Simulation summary

With AM05, we obtain for In2Ga2AsSb3 (R-3m, No. 166) (remark: doubtful) a DOS within ~0.2 eV of E_F of 0.580 states/eV per atom. Calculations on SrCaPd2Sn4Si2 (C2) with HSEsol yield a V/N of 23 Å^3/atom.